DFT results

Formula, System, Method, Remark, Result
AlMe2(OiPr) adsorbed on a free monolayer of WS2, "coverage 0.72 per nm², intact", r2SCAN+rVV10, -, E_def(surface) 0.00 eV; deformation energy of the adsorbate 0.11 eV; interaction energy of the strained adsorbate and surface in the distortion/interaction analysis -0.78 eV; non-local dispersion part of the adsorption energy -0.48 eV
"AlMe2(OiPr) adsorbed on fluorinated bixbyite In2O3(111), with 3.4 bridging F per nm²", "coverage 0.56 per nm², intact", r2SCAN+rVV10, "at best metastable, as a reacted form is lower in r2SCAN+rVV10", E_def(surface) 0.36 eV; deformation energy of the adsorbate 0.84 eV; interaction energy of the strained adsorbate and surface in the distortion/interaction analysis -4.15 eV; non-local dispersion part of the adsorption energy -0.61 eV
(CH3)3SiN(CH3)2 adsorbed on bare Nb(110), "coverage 0.81 per nm², intact", r2SCAN+rVV10, -, E_def(surface) 0.28 eV; deformation energy of the adsorbate 0.30 eV; interaction energy of the strained adsorbate and surface in the distortion/interaction analysis -1.73 eV; non-local dispersion part of the adsorption energy -0.63 eV
"EtOH adsorbed on zinc-blende ZnS(110), with one H2S for each top Zn, a third of them split into SH and H", "coverage 0.82 per nm², intact", r2SCAN+rVV10, -, E_def(surface) 0.17 eV; deformation energy of the adsorbate 0.02 eV; interaction energy of the strained adsorbate and surface in the distortion/interaction analysis -0.77 eV; non-local dispersion part of the adsorption energy -0.18 eV
ZrCl4 on pristine β-Mo2N-type tetragonal W2N(001), "coverage 0.68 per nm², intact", r2SCAN+rVV10, "the surface is metastable, as it has a lower form", E_def(surface) 0.53 eV; deformation energy of the adsorbate 2.80 eV; interaction energy of the strained adsorbate and surface in the distortion/interaction analysis -8.39 eV; non-local dispersion part of the adsorption energy -0.84 eV; adsorption-induced change in zero-point energy 0.04 eV; maximum adsorbate vibrational wavenumber (harmonic approximation) 308 cm^-1
"CHF3 on bare, buckled-dimer Si0.5Ge0.5(100) with p(2×2) periodicity", "coverage 0.82 per nm², intact", r2SCAN+rVV10, one random arrangement of the alloy, E_def(surface) 0.00 eV; deformation energy of the adsorbate 0.00 eV; interaction energy of the strained adsorbate and surface in the distortion/interaction analysis -0.27 eV; non-local dispersion part of the adsorption energy -0.15 eV; adsorption-induced change in zero-point energy 0.01 eV; maximum adsorbate vibrational wavenumber (harmonic approximation) 3114 cm^-1
"MeOH adsorbed on Ge(111), with one Cl on each top Ge atom", "coverage 0.80 per nm², intact", r2SCAN+rVV10, -, E_def(surface) 0.00 eV; deformation energy of the adsorbate 0.00 eV; interaction energy of the strained adsorbate and surface in the distortion/interaction analysis -0.22 eV; non-local dispersion part of the adsorption energy -0.11 eV; adsorption-induced change in zero-point energy 0.02 eV; maximum adsorbate vibrational wavenumber (harmonic approximation) 3791 cm^-1
"RuCp2 adsorbed on bare Si(111), with adatoms and rest atoms (2×2)", "coverage 0.65 per nm², intact", r2SCAN+rVV10, "partly dissociated, with a bond stretched by over 18%", E_def(surface) 0.78 eV; deformation energy of the adsorbate 5.61 eV; interaction energy of the strained adsorbate and surface in the distortion/interaction analysis -8.53 eV; non-local dispersion part of the adsorption energy -0.60 eV
"N2 adsorbed on fluorinated rutile SnO2(110), with 4.7 terminal F and 4.7 bridging F per nm²", "coverage 0.78 per nm², intact", r2SCAN+rVV10, -, E_def(surface) 0.00 eV; deformation energy of the adsorbate 0.00 eV; interaction energy of the strained adsorbate and surface in the distortion/interaction analysis -0.17 eV; non-local dispersion part of the adsorption energy -0.09 eV; adsorption-induced change in zero-point energy 0.02 eV; maximum adsorbate vibrational wavenumber (harmonic approximation) 2433 cm^-1
EtSH adsorbed on β-Si3N4(0001) with 6.0 Cl and 6.0 NH per nm², "coverage 0.67 per nm², intact", r2SCAN+rVV10, -, E_def(surface) 0.00 eV; deformation energy of the adsorbate 0.00 eV; interaction energy of the strained adsorbate and surface in the distortion/interaction analysis -0.28 eV; non-local dispersion part of the adsorption energy -0.18 eV
"CO2 adsorbed on bare θ-TaN(0001), ending in Ta", "coverage 1.12 per nm², intact", r2SCAN+rVV10, "the surface is metastable, as it has a lower form; at best metastable, as a reacted form is lower in r2SCAN+rVV10", E_def(surface) 0.27 eV; deformation energy of the adsorbate 4.58 eV; interaction energy of the strained adsorbate and surface in the distortion/interaction analysis -7.21 eV; non-local dispersion part of the adsorption energy -0.26 eV; adsorption-induced change in zero-point energy -0.02 eV; maximum adsorbate vibrational wavenumber (harmonic approximation) 1144 cm^-1
"Cl2 on hydroxyl-covered wurtzite ZnO(0001), bridging OH density 5.6 nm⁻²", "coverage 0.92 per nm², intact", r2SCAN+rVV10, "partly dissociated, with a bond stretched by over 18%; the slab has an unscreened polarization field; at best metastable, as a reacted form is lower in r2SCAN+rVV10; a bond of the surface opens", E_def(surface) 0.89 eV; deformation energy of the adsorbate 0.85 eV; interaction energy of the strained adsorbate and surface in the distortion/interaction analysis -2.95 eV; non-local dispersion part of the adsorption energy -0.26 eV; adsorption-induced change in zero-point energy 0.03 eV; maximum adsorbate vibrational wavenumber (harmonic approximation) 305 cm^-1
SiMe2(NMe2)2 adsorbed on bare monoclinic HfO2(001), "coverage 0.95 per nm², intact", r2SCAN+rVV10, "the surface is metastable, as it has a lower form; a bond of the surface opens", E_def(surface) 0.52 eV; deformation energy of the adsorbate 0.49 eV; interaction energy of the strained adsorbate and surface in the distortion/interaction analysis -3.08 eV; non-local dispersion part of the adsorption energy -0.71 eV
MoCl5 adsorbed on monolayer WSe2 (freestanding), "coverage 0.66 per nm², intact", r2SCAN+rVV10, "the gap nearly closes, so it's sensitive to the cell and method", E_def(surface) 0.00 eV; deformation energy of the adsorbate 0.01 eV; interaction energy of the strained adsorbate and surface in the distortion/interaction analysis -0.58 eV; non-local dispersion part of the adsorption energy -0.37 eV; adsorption-induced change in zero-point energy 0.01 eV; maximum adsorbate vibrational wavenumber (harmonic approximation) 438 cm^-1
"RuCp2 adsorbed on 4H-SiC(000-1), with one H on each top C atom", "coverage 1.02 per nm², intact", r2SCAN+rVV10, -, E_def(surface) 0.00 eV; deformation energy of the adsorbate 0.00 eV; interaction energy of the strained adsorbate and surface in the distortion/interaction analysis -0.46 eV; non-local dispersion part of the adsorption energy -0.40 eV
"hexafluorobutadiene adsorbed on fluorinated rutile TiO2(110), with 5.2 terminal F and 5.2 bridging F per nm²", "coverage 0.87 per nm², intact", r2SCAN+rVV10, "the gap nearly closes, so it's sensitive to the cell and method; the surface is metastable, as it has a lower form", E_def(surface) 0.08 eV; deformation energy of the adsorbate 0.12 eV; interaction energy of the strained adsorbate and surface in the distortion/interaction analysis -0.75 eV; non-local dispersion part of the adsorption energy -0.34 eV
RuCp2 adsorbed on α-cristobalite SiO2(101) with 4.9 OCH3 per nm², "coverage 0.61 per nm², intact", r2SCAN+rVV10, "distant slab atoms move, so it may depend on the cell's size", E_def(surface) 0.06 eV; deformation energy of the adsorbate 0.00 eV; interaction energy of the strained adsorbate and surface in the distortion/interaction analysis -0.61 eV; non-local dispersion part of the adsorption energy -0.42 eV
W(NtBu)2(NMe2)2 adsorbed on bare GaN(10-10), "coverage 0.55 per nm², intact", r2SCAN+rVV10, -, E_def(surface) 0.73 eV; deformation energy of the adsorbate 2.70 eV; interaction energy of the strained adsorbate and surface in the distortion/interaction analysis -7.57 eV; non-local dispersion part of the adsorption energy -1.19 eV
XeF2 adsorbed on bare MgO(100), "coverage 0.71 per nm², intact", r2SCAN+rVV10, "at best metastable, as a reacted form is lower in r2SCAN+rVV10", E_def(surface) 0.05 eV; deformation energy of the adsorbate 0.02 eV; interaction energy of the strained adsorbate and surface in the distortion/interaction analysis -0.64 eV; non-local dispersion part of the adsorption energy -0.19 eV; adsorption-induced change in zero-point energy 0.01 eV; maximum adsorbate vibrational wavenumber (harmonic approximation) 530 cm^-1
GaEt3 adsorbed on bare In0.5Ga0.5As(110), "coverage 0.69 per nm², intact", r2SCAN+rVV10, the alloy is an ordered stand-in, E_def(surface) 0.21 eV; deformation energy of the adsorbate 0.51 eV; interaction energy of the strained adsorbate and surface in the distortion/interaction analysis -2.07 eV; non-local dispersion part of the adsorption energy -0.55 eV
"ZnEt2 adsorbed on fluorinated α-Al2O3(0001), with 5.1 terminal F and 5.1 bridging F per nm²", "coverage 0.73 per nm², intact", r2SCAN+rVV10, "at best metastable, as a reacted form is lower in r2SCAN+rVV10; a bond of the surface opens", E_def(surface) 2.02 eV; deformation energy of the adsorbate 1.74 eV; interaction energy of the strained adsorbate and surface in the distortion/interaction analysis -4.58 eV; non-local dispersion part of the adsorption energy -0.45 eV
H2O2 adsorbed on bare Cu2O(111), "coverage 0.81 per nm², intact", r2SCAN+rVV10, "at best metastable, as a reacted form is lower in r2SCAN+rVV10", E_def(surface) 0.34 eV; deformation energy of the adsorbate 0.04 eV; interaction energy of the strained adsorbate and surface in the distortion/interaction analysis -1.59 eV; non-local dispersion part of the adsorption energy -0.17 eV; adsorption-induced change in zero-point energy 0.06 eV; maximum adsorbate vibrational wavenumber (harmonic approximation) 3613 cm^-1
Ru(EtCp)2/W(110) (clean surface), "coverage 0.88 per nm², intact", r2SCAN+rVV10, "partly dissociated, with a bond stretched by over 18%", E_def(surface) 0.37 eV
CH4 on the fluorinated rutile GeO2(110) surface carrying 5.6 terminal and 5.6 bridging F atoms per nm², "coverage 0.93 per nm², intact", r2SCAN+rVV10, -, E_def(surface) 0.00 eV; deformation energy of the adsorbate 0.00 eV; interaction energy of the strained adsorbate and surface in the distortion/interaction analysis -0.15 eV; non-local dispersion part of the adsorption energy -0.10 eV; adsorption-induced change in zero-point energy 0.03 eV; maximum adsorbate vibrational wavenumber (harmonic approximation) 3147 cm^-1
adsorbed Si2Cl6 on bare Al(111), "coverage 0.91 per nm², intact", r2SCAN+rVV10, "partly dissociated, with a bond stretched by over 18%; at best metastable, as a reacted form is lower in r2SCAN+rVV10", E_def(surface) 0.17 eV; deformation energy of the adsorbate 4.10 eV; interaction energy of the strained adsorbate and surface in the distortion/interaction analysis -5.36 eV; non-local dispersion part of the adsorption energy -0.55 eV
adsorbed BF3 on bare Pd(111), "coverage 0.95 per nm², intact", r2SCAN+rVV10, -, E_def(surface) 0.00 eV; deformation energy of the adsorbate 0.01 eV; interaction energy of the strained adsorbate and surface in the distortion/interaction analysis -0.38 eV; non-local dispersion part of the adsorption energy -0.21 eV; adsorption-induced change in zero-point energy 0.00 eV; maximum adsorbate vibrational wavenumber (harmonic approximation) 1420 cm^-1
H2 on the fluorinated (111) surface of bixbyite Y2O3 carrying 3.1 bridging F atoms per nm², "coverage 0.52 per nm², intact", r2SCAN+rVV10, -, E_def(surface) 0.00 eV; deformation energy of the adsorbate 0.00 eV; interaction energy of the strained adsorbate and surface in the distortion/interaction analysis -0.16 eV; non-local dispersion part of the adsorption energy -0.04 eV; adsorption-induced change in zero-point energy 0.08 eV; maximum adsorbate vibrational wavenumber (harmonic approximation) 4298 cm^-1
adsorbed CF4 on bare Ti(0001), "coverage 0.84 per nm², intact", r2SCAN+rVV10, the program warned about an electronic state; the slab's magnetism is unchecked; the slab's magnetism is probably much exaggerated, E_def(surface) 0.00 eV; deformation energy of the adsorbate 0.00 eV; interaction energy of the strained adsorbate and surface in the distortion/interaction analysis -0.16 eV; non-local dispersion part of the adsorption energy -0.13 eV; adsorption-induced change in zero-point energy 0.01 eV; maximum adsorbate vibrational wavenumber (harmonic approximation) 1242 cm^-1
"O3 adsorbed on GaAs(100)-(2×2), ending in As-S pairs", "coverage 0.78 per nm², intact", r2SCAN+rVV10, "at best metastable, as a reacted form is lower in r2SCAN+rVV10", E_def(surface) 0.61 eV; deformation energy of the adsorbate 1.89 eV; interaction energy of the strained adsorbate and surface in the distortion/interaction analysis -4.10 eV; non-local dispersion part of the adsorption energy -0.17 eV; adsorption-induced change in zero-point energy 0.04 eV; maximum adsorbate vibrational wavenumber (harmonic approximation) 913 cm^-1